At the r2SCAN+rVV10 level, Rb12NpO7 (R-3) shows a states at Fermi level with spin-orbit coupling of 0.10 per eV per atom.

At the r2SCAN+rVV10 level, trigonal Bi4Se7Sn (#164) shows a bulk over shear modulus of 1.65, a longitudinal sound speed of 2.99 km/s, a transverse sound speed of 1.73 km/s, a mean sound speed of 1.92 km/s, a Debye temperature of 187 K and a minimum lattice thermal conductivity of 0.38 W/(m K).

At the r2SCAN level, orthorhombic AuIn3La6 (#58) shows a mean Bader charge (La) of 1.15 e, a mean Bader charge (Au) of -1.98 e and a mean Bader charge (In) of -1.63 e.

At the r2SCAN level, Sc4ZnGa3 (Pmm2) shows a plasma frequency of 3.64 eV, a rms Fermi velocity of 3.91 ×10⁵ m/s, a resistivity times mean free path of 15.5 ×10⁻¹⁶ Ω m², a lowest plasma frequency of 2.40 eV, a highest plasma frequency of 4.92 eV and a resistivity times mean free path along best axis of 9.13 ×10⁻¹⁶ Ω m².

According to r2SCAN, orthorhombic GeMnV (#62) has a states at the Fermi level of 0.32 per eV per atom.

According to r2SCAN, tetragonal B2Hf2MoRu5 (#127) has an interband ε2 (3 eV) of 28 and an interband ε2 (5 eV) of 13.

At the r2SCAN level, tetragonal Ce3N6Ti2 (#139) shows an energy above hull of 0.0 meV/atom, a cohesive energy of 6.31 eV/atom and a density of 6.67 g/cm³.

According to r2SCAN, Sc2Mg2Ag (I4/mmm) has a wavelength (dip in reflectance) of 460 nm and a reflectance (dip in reflectance) of 41 %.

At the r2SCAN level, cubic MgPt6Sb (#225) shows an interband ε2 (0.5 eV) of 33, an interband ε2 (0.75 eV) of 34, an interband ε2 (1 eV) of 32, an interband ε2 (1.25 eV) of 25, an interband ε2 (1.5 eV) of 23 and an interband ε2 (2 eV) of 27.

According to r2SCAN, monoclinic Ca2MgO7Si2 (#14) has a bulk over shear modulus of 1.51, a longitudinal sound speed of 6.40 km/s, a transverse sound speed of 3.80 km/s, a mean sound speed of 4.21 km/s, a Debye temperature of 543 K and a minimum lattice thermal conductivity of 1.5 W/(m K).

According to r2SCAN, orthorhombic B4Fe2IrRh2Y2 (#69) has an electrons per atom (filled shells, Ir 5d) of 7.8, a band centre from the Fermi level (filled shells, Ir 5d) of -3.94 eV, an electrons per atom (filled shells, B 2p) of 2.6 and a band centre from the Fermi level (filled shells, B 2p) of -4.24 eV.

According to r2SCAN+rVV10, trigonal CdMgSSe (#156) has an electrons per atom (filled shells, Cd 4d) of 10, a band centre from the valence band top (filled shells, Cd 4d) of -7.33 eV, an electrons per atom (filled shells, Se 4p) of 5.4, a band centre from the valence band top (filled shells, Se 4p) of -1.48 eV, an electrons per atom (filled shells, S 3p) of 5.3 and a band centre from the valence band top (filled shells, S 3p) of -1.80 eV.

According to r2SCAN+rVV10, hexagonal Cl2HSc (#194) has an electron density of states mass of 9.7 m_e, an effective density of conduction states at 300 K of 7.5e+20 per cm³, a distance to the next conduction band of 0.00 eV, a hole mass of 1.3 m_e, a hole density of states mass of 1.5 m_e and an effective density of valence states at 300 K of 4.7e+19 per cm³.

At the r2SCAN+rVV10 level, triclinic C18H16Cl2N4O2S2 (#2) shows a mean Bader basin volume (C) of 9.3 Å³, a mean Bader basin volume (H) of 5.1 Å³, a mean Bader basin volume (O) of 16.6 Å³, a mean Bader basin volume (N) of 13.4 Å³, a mean Bader basin volume (S) of 29.2 Å³ and a mean Bader basin volume (Cl) of 29.6 Å³.

At the r2SCAN level, orthorhombic GaMn2Pd5 (#55) shows an electrons per atom (filled shells, Mn 3d) of 5.4, a band centre from the Fermi level (filled shells, Mn 3d) of -3.21 eV, an electrons per atom (filled shells, Pd 4d) of 9.4, a band centre from the Fermi level (filled shells, Pd 4d) of -3.15 eV, an electrons per atom (filled shells, Ga 4s) of 1.2 and a band centre from the Fermi level (filled shells, Ga 4s) of -7.30 eV.

At the r2SCAN level, VFeBeAl (F-43m) shows a mean Bader charge (V) of 0.73 e, a mean Bader charge (Fe) of -2.94 e, a mean Bader charge (Be) of 0.62 e and a mean Bader charge (Al) of 1.59 e.

According to r2SCAN+U, triclinic CrMn3O24P6Te2 (#1) has an elastic constant (C44) of 32.9 GPa, an elastic constant (C55) of 42.1 GPa, an elastic constant (C66) of 26.9 GPa, an elastic constant (C14) of -0.9 GPa, an elastic constant (C15) of 8.7 GPa and an elastic constant (C16) of 0.9 GPa.

According to r2SCAN, orthorhombic Pd5Sc2Zr (#55) has a unscreened plasma energy of free electrons of 3.57 eV, a least unscreened plasma energy over polarisations of 3.34 eV, a lowest plasmon of 10.18 eV, a plasmonic quality −ε1/ε2 at 633 nm of 0.01, a sunlight absorbed by an opaque piece of 44 % and a daylight through a 10 nm film of 29 %.

According to HSE06, Cu2CdGeTe2Se2 (C2) has a theoretical band gap of 0.79 eV.

According to r2SCAN+U shifted to the HSE06 gap, trigonal Co2Cs3F9Pb (#164) has an onset of direct absorption at 1 per μm of 5.91 eV, a theoretical onset above band gap of 0.77 eV, an onset of direct absorption at 10 per μm of 6.43 eV, a direct absorption at 589 nm of 0.00 per μm and an efficiency of an ideal solar cell 0.5 μm thick by direct absorption of 0.0 %.

According to r2SCAN, MnIr4Al5 (P4/mmm) has a field gradient Vzz (Mn) of 2.61 ×10²¹ V/m², a field gradient's asymmetry (Mn) of 0.00, a quadrupole coupling size (Mn) of 20.8 MHz and a highest NQR line (Mn) of 6.25 MHz.

According to r2SCAN+U, hexagonal O8V3Zn2 (#186) has a bulk modulus of 163 GPa.

According to r2SCAN, monoclinic Mo5V4W4 (#12) has an interband ε2 (0.5 eV) of 57, an interband ε2 (0.75 eV) of 42, an interband ε2 (1 eV) of 40, an interband ε2 (1.25 eV) of 38, an interband ε2 (1.5 eV) of 32 and an interband ε2 (2 eV) of 26.

According to r2SCAN, orthorhombic Mg2TiZr4 (#65) has an electrons per atom (filled shells, Zr 4d) of 3.2, a band centre from the Fermi level (filled shells, Zr 4d) of -1.40 eV, an electrons per atom (filled shells, Ti 3d) of 2.8 and a band centre from the Fermi level (filled shells, Ti 3d) of -1.16 eV.